Simulation summary

compound  symmetry  case  functional  remark  result
exit-channel complex of the gas-phase CH3CH2SH + Si(OCH3)(OSiH3)3 → CH3OH + Si(OSiH3)3(SCH2CH3) reaction  -  singlet; second reactant: a molecular model of a methoxy group; surface modeled: silica  ωB97X-D3(BJ)  -  entropy change from the isolated reactants at 298 K and 1 bar -205.1 J/(mol K); sum of Hirshfeld charges on the atoms of the first reactant 0.14 e
Ga-doped rocksalt Al0.67Sc0.33N with 50% of the cation sites substituted  -  relaxed lattice parameters and positions (zero stress), one Ga24Sc16Al8N48 SQS, no configurational averaging  PBEsol  the same calculation in r2SCAN+rVV10 missed its lab check  energy relative to the wurtzite phase 263.4 meV per formula unit
low-density amorphous InGaZnO4 (4.75 g/cm³) with one O atom replaced by N  -  site-averaged  r2SCAN  a learned potential made the glass; not checked against measurements, and a related check on crystals missed  reaction energy ΔE for V_O (charge 0) + ½N2 → filled site (charge -1) with EF at the conduction band minimum (negative if favourable) 0.52 eV
HfCp(NMe2)3 adsorbed on α-cristobalite SiO2(101) with 4.9 single silanols per nm²  -  not dissociated, surface concentration 0.61E14 cm-2  HSE06-D3//r²SCAN+rVV10  the same calculation in r2SCAN+rVV10 missed its lab check  Ead (negative values indicate attraction to the surface) -1.18 eV
gas-phase reaction InMe2(NHEt) → InMe2(NH2) + C2H4  -  -  ωB97M(2)//PBE0-D3(BJ)  not checked against measurements  298 K reaction enthalpy 65.5 kJ/mol
gas-phase dissociative electron attachment e⁻ + GaH3(py) → GaH2(py)⁻ + H  -  py: pyridine  CCSD(T)//ωB97X-D3(BJ)  not checked against measurements; a ground state's spin is unsure  thermochemical threshold at 0 K 2.81 eV
the aqueous cleavage of the Si-N bond of Si(NH2)2F-NHSiH3 (a cluster model of silicon nitride) by HF2⁻  -  2 further explicit waters, etchant at 1 mol/L, an alternative to the lowest path found, associative path  ωB97M-V/SMD//B3LYP-D4  this method missed its lab check; ωB97M-V's Si-N barriers are far below those from measured etch rates  activation free energy at 25 °C (largest rise from the reactants or any earlier minimum) 67.6 kJ/mol
gas-phase reaction Si(hmds)(OMe)3 → Si(OMe)3 + hmds  -  hmds: bis(trimethylsilyl)amido  ωB97M(2)//PBE0-D3(BJ)  not checked against measurements  bond dissociation enthalpy at 298 K 512.5 kJ/mol
reaction Ru(cyclo[CCHCHCHCHCH])* → Ru* + cyclo[CCHCHCHCHCH]* on Ru/Si-terminated CsCl-type RuSi(110)  -  -  RPBE//rev-vdW-DF2  this method puts whole depositions too far uphill  ΔE_rxn (species adsorbed separately) 0.76 eV
amorphous mixed oxide of indium, gallium and zinc in the atomic proportions 3:1:2  -  In atom (bonded to 6 O at 2.15 to 2.28 Å), defect-free, melt-quenched sample 4  r²SCAN with semicore states  such values missed their lab check, which had only other elements; a learned potential made the glass  quadrupole coupling constant C_Q of ¹¹⁵In 190 MHz
reaction Ni(CH2CHCH2)(Cp)* → Ni(CH2CCH2)(Cp)* + H* on Ni-terminated δ-Ni2Si(100) (axes b < a < c)  -  -  harmonic transition-state theory on RPBE//rev-vdW-DF2  the barrier may be too low, as DFT didn't follow the whole path; DFT didn't follow the whole path  log10 k_fwd (s⁻¹) at 200 °C -2.9; log10 k_fwd (s⁻¹) at 300 °C -0.1; log10 k_fwd (s⁻¹) at 400 °C 1.9; log10(k_rev/s⁻¹) at 300 °C, per site at unit coverages 2.4; log10 of the probability of reaction per surface impingement from the gas at 300 °C -7.6
boron nitride  No. 216  Zn in an interstitial position, charge state +2, free-carrier scattering neglected, defect concentration 1 × 10²⁰ cm⁻³  HSE06 (partly with r²SCAN force constants) + T-matrix and Boltzmann transport  the same calculation in r2SCAN missed its lab check on dopants that give free carriers; the defect's scattering is probably a little low; from a small supercell, whose images affect the defect strongly  loss of lattice thermal conductivity (LTC) at room temperature 70 %; increase in thermal resistivity at room temperature 2.6 m K/kW
process CH3C(O)OOH + SiHF2(OH) → CH3COOH + SiF2(OH)2 in the aqueous phase  -  undissociated solutes at 1 mol L⁻¹ in pure water, no explicit solvent molecules  ωB97M-V/SMD//B3LYP-D4  checked against only a few measurements  ΔG of reaction (25 °C) -446.9 kJ/mol; electronic energy of reaction -454.3 kJ/mol
wurtzite-type Al0.75Sc0.25N with yttrium substituted on 8.33% of the cation sites  -  fully relaxed, one Al32Sc12Y4N48 SQS, lowest unconstrained polarization switching pathway found for 48 f.u.  r²SCAN+rVV10  -  transition-state volume per cation 23.77 Å^3; c/a (TS) 1.516; computed energy band gap (at the transition state) 3.08 eV
gaseous Pt(CO)3(NMe3)  -  -  PBE0-D3(BJ)  -  d(Pt-C), centre to ligand 1.912 Å; d(Pt-N), centre to ligand 2.542 Å; q_IAO of the central Pt 0.66 e; net Bader charge on the Pt center 0.33 e
amorphous Si3N4 with 4.3 NH2 and 4.3 NH per nm²  -  reaction N-H* + SiH2(NEt2)2 → N-SiH2(NEt2)* + HNEt2 (SiH2(NEt2)2 = bis(diethylamino)silane), 2.33 nm² cell  r²SCAN+rVV10  its edge-sharing tetrahedra may be unusually reactive; one patch of a glass that a learned potential made; the slab has a lower form  length of the Si-N bond created by the reaction, measured in the product 1.70 Å
gaseous GaH2(OiPr)  -  name: dihydrido(isopropoxo)gallium  ωB97M-V without VV10//ωB97X-D3(BJ)  not checked against measurements  α_iso (static, electronic) 10.9 Å^3
WN  Pm-3m  Mn on W's site, rich limits set by the pure elements or spontaneous vacancies, ignoring other compounds  optB86b-vdW on r²SCAN geometries  not checked against measurements  dissolution energy of Mn from bulk Mn (W-rich) 0.88 eV; dissolution energy of Mn from bulk Mn (N-rich) -0.21 eV
gas-phase dissociative electron attachment e⁻ + TeH(OSiMe3) → TeH + OSiMe3⁻  -  -  r²SCAN-D4//ωB97X-D3(BJ)  not checked against measurements  thermochemical threshold at 0 K -0.32 eV
CH3C(ads) on hex. MoSi2(10-11) (Si-term.)  -  -  RPBE//rev-vdW-DF2  the same calculation in rev-vdW-DF2 missed its lab check  formation energy relative to CH4(g) and H2(g) 2.35 eV
nickel monosilicide  No. 62  substrate-free layer, 0.5 nm thick, parallel to the (010) plane, number of atomic layers N = 3  RPBE on rescaled r²SCAN geometries  -  g(EF), electronic density of states per atom at the Fermi level 0.401 states/(eV atom)
gaseous CMe⁻  -  anion of: methylcarbon  ωB97M-V//ωB97X-D3(BJ)  -  ground-state spin multiplicity (2S + 1) 3
stepped 4H-SiC(000-1) surface with bilayer steps, H-terminated except at the reaction site  -  reaction SiH2(g) → SiH2* (addition to dangling bonds; one Si atom bonds to the bare site) at a bare Si atom at a step's edge, adjacent Si-H group, surface supercell of 2.62 nm²  rev-vdW-DF2//r²SCAN+rVV10  not checked against measurements; a structure isn't fully relaxed  reaction energy relative to the separated reactants -2.50 eV
silicon  -  N in an interstitial position next to a substitutional Sn impurity, charge +1, Cs symmetry, local vibrational mode: the 3rd highest of 3, mostly of atoms other than the defect's N  r2SCAN  the structure may be metastable in r2SCAN  ω_harm 539 1/cm; harmonic vibrational frequency (64-site supercell, single k-point) 546 1/cm; localised-mode wavenumber in the harmonic approximation for ¹⁵N rather than ¹⁴N on the defect's N site 539 1/cm